DFT results

rutile SnO₂, Zn_Sn defect, charge -1, spin 1/2, about Cs symmetry, nucleus: Zn with 6 O at 2.01 to 2.28 Å, part of the defect, 2.28 Å from the atom with the most spin by r2SCAN on HSE06 geometries → ⁶⁷Zn electric quadrupole coupling e²qQ/h 9.58 MHz, atomic spin population (Voronoi partitioning) -0.002 electrons
rutile TiO₂ (space group #136), Mn_Ti defect, charge -2, spin 5/2, about D2h symmetry, nucleus: O with 2 Ti at 1.85 to 1.88 Å and 1 Mn at 2.11 Å, 2.11 Å from the atom with the most spin, mean of 4 alike by r2SCAN on HSE06 geometries → ¹⁷O NQCC 1.20 MHz, atomic spin population (Voronoi partitioning) 0.037 electrons
Ru(chd)(CO)3 adsorbed on Al-terminated RuAl(100) precovered with 1.2 chd per nm², 1.61 nm² cell, chd: 1,3-cyclohexadiene by r2SCAN+rVV10//rev-vdW-DF2 (remark: the same calculation in rev-vdW-DF2 missed its lab check on clean surfaces) → energy of adsorption (negative = exothermic) -1.33 eV, change in adsorbate binding energy from the clean surface (positive = weakened, negative = strengthened) -0.16 eV
rhombohedral LaAlO3 (space group R-3c), Mn on Al's site, net spin 3 μB at charge +1 and 4 μB at charge 0 by HISS (remark: a lower electronic state was found; such values missed their lab check) → vertical PL energy, conduction band electron captured by the defect at q = +1 1.87 eV, vertical defect-to-conduction-band transition energy, initial charge 0 4.86 eV, vertical PL energy, valence band hole captured by the defect at q = 0 1.30 eV, vertical photoionization energy for hole emission from charge state +1 4.29 eV
Si(100)-2×1 surface saturated with H–Si–Si–NH₂ dimers, all oriented the same way within a row, surface Si atom (bonded to H and 2 Si, and to C of the adsorbate; 1.6 Å below the adsorbate-free surface's top heavy atom) beside reacted C2H4 (inserted into a surface Si-Si bond), coverage 0.85 per nm² by r2SCAN ΔSCF on r2SCAN+rVV10 geometries (remark: other products may be lower) → BE(Si 2p3/2) relative to E_vac of the surface prior to adsorption (single-line experimental calibration) 103.76 eV, silicon 2p3/2 core-electron binding energy shift (ΔCEBE) from the same level in the substrate 0.51 eV, initial-state contribution to the substrate-referenced silicon 2p3/2 binding-energy shift 0.03 eV, final-state (screening) contribution to the Si 2p3/2 binding energy shift from the substrate line 0.48 eV
A-type La₂O₃, Ge_La-Y_La, in its lowest form at each charge by HSE06 (remark: not checked against measurements) → minimum principal component of the elastic dipole tensor, charge state +1, Fermi level at the valence band maximum (positive for expansion) -15.2 eV, middle eigenvalue of the elastic dipole tensor, charge state +1, EF at the valence band maximum (positive for lattice expansion) -12.7 eV, P1 in the +1 charge state for EF = Ev (elastic dipole principal values ordered P1 ≥ P2 ≥ P3, positive for dilatation of the crystal) 3.4 eV
amorphous In-Ga-Zn-O (In:Ga:Zn = 1:3:6), In atom (bonded to 5 O; 3.99 Å from the defect) at an O vacancy holding one H (charge +1; as H on metal; the missing O was bonded to 1 Ga and 3 Zn; nearest metals Zn at 1.6 Å, Ga at 2.3 Å, Zn at 2.5 Å, Ga at 3.0 Å and Zn at 3.2 Å) by r2SCAN (remark: such values missed their lab check, which had only other elements; a learned potential made the glass) → quadrupole coupling constant C_Q of ¹¹⁵In 296 MHz, EFG asymmetry parameter η 0.52
the aqueous cleavage of the Si-O bond of Si(CH3)(OH)2-OSiH3 (a cluster model of a low-k organosilicate) by H3PO4, 1 further explicit water, etchant at 1 mol/L, associative path by LC-ωPBE-D3(BJ)/SMD//B3LYP-D4 (remark: this method missed its lab check) → relative Gibbs energy of the pre-reactive complex (25 °C, separated reactants as zero) 12.8 kJ mol⁻¹, Gibbs free energy of the first transition state (Si-O bond formation and H transfer) relative to the separated reactants at 25 °C 91.4 kJ mol⁻¹, ΔG of the adduct intermediate with respect to the separate reactants at 25 °C 60.1 kJ mol⁻¹, Gibbs free energy of TS2 (Si–O bond cleavage) relative to the separated reactants at 25 °C 63.7 kJ mol⁻¹, G_rel of the product complex (25 °C, reference: infinitely separated reactants) 17.3 kJ mol⁻¹